Computed values

According to PBE, NaCl-type hafnium carbide has a density of states within about 0.2 eV of the Fermi energy of 0.141 states/eV per atom.

At the LDA level, MnCo$_{2}$Fe$_{3}$ in P$\bar{3}$m1 ((10$\bar{1}$0)-plane biaxial strain: +2%, cell clamped out of plane) shows a density of states within about 0.2 eV of the Fermi energy of 1.065 states/eV per atom, an electron spin polarization in an energy window around E$_{F}$ of 28.86 % and a largest single-site spin moment (m$_{max}$) of 2.641 μB.

According to PBEsol, InBAs$_{2}$ in P$\bar{4}$m2 has a density of states within about 0.2 eV of the Fermi energy of 0.046 states/eV per atom, a Voigt–Reuss–Hill shear modulus of 43.09 GPa, a Hill-averaged Young's modulus of 110.1 GPa, an elastic modulus C$_{11}$ of 140.5 GPa, an elastic modulus C$_{12}$ of 38.27 GPa and an elastic modulus C$_{13}$ of 58.88 GPa.

According to RPBE, AsAlN$_{2}$ in P3m1 (same cell size and shape as InAlN$_{2}$) has a density of states within about 0.2 eV of the Fermi energy of 0.251 states/eV per atom.

At the PBE level, ScGe$_{2}$BiSe$_{5}$ in P3m1 shows a density of states within about 0.2 eV of the Fermi energy of 0.214 states/eV per atom.

According to rVV10, GeV$_{3}$C$_{3}$Sn in P3m1 has a density of states within about 0.2 eV of the Fermi energy of 0.690 states/eV per atom.

At the PBE level, Ga$_{5}$CoTi in P4/mmm (P = 3 GPa) shows a density of states within about 0.2 eV of the Fermi energy of 0.404 states/eV per atom.

At the PBE level, B2 NiAl in Pm-3m (+1% uniaxial strain along [111]) shows a density of states within about 0.2 eV of the Fermi energy of 0.425 states/eV per atom, an average Fermi velocity of 6.931 10⁵ m/s, an E$_{strain}$ of 1.048 meV per atom and a uniaxial stress σ (positive in tension) of 2.810 GPa.

At the PBE level, a sheet of SnNbSSe$_{3}$ shows a density of states within about 0.2 eV of the Fermi energy of 0.411 states/eV per atom.

According to PBEsol, FeBi$_{2}$RuO$_{6}$ in C2/m has a density of states within about 0.2 eV of the Fermi energy of 0.626 states/eV per atom and an electron spin polarization in an energy window around E$_{F}$ of -33.52 %.

At the PBE level, CsCl-type GaCo (-3.6% axial strain along [110] at fixed cross-section) shows a density of states within about 0.2 eV of the Fermi energy of 0.589 states/eV per atom, an average Fermi velocity of 2.790 10⁵ m/s and a uniaxial stress σ (positive in tension) of -12.03 GPa.

At the PBE level, Ru$_{3}$Sb$_{4}$ in C2/m (+2.25% axial strain along [010] at fixed cross-section) shows a density of states within about 0.2 eV of the Fermi energy of 0.576 states/eV per atom.

At the r²SCAN level, Mo$_{2}$P$_{3}$F$_{3}$ in Cmmm shows a density of states within about 0.2 eV of the Fermi energy of 0.391 states/eV per atom.

At the RPBE level, AgLa in Pm$\bar{3}$m shows a density of states within about 0.2 eV of the Fermi energy of 1.107 states/eV per atom and an average Fermi velocity of 4.270 10⁵ m/s.

At the PBEsol level, PbGe in F$\bar{4}$3m shows a density of states within about 0.2 eV of the Fermi energy of 0.165 states/eV per atom, an average Fermi velocity of 8.226 10⁵ m/s and an energy relative to the I$\bar{4}$m2 phase of 7.05 meV per atom.

At the PBE level, NiMn$_{3}$As in P4/mmm (remark: not the ground state) shows a density of states within about 0.2 eV of the Fermi energy of 0.776 states/eV per atom, an electron spin polarization in an energy window around E$_{F}$ of -48.45 % and a largest single-site spin moment (m$_{max}$) of 3.825 μB.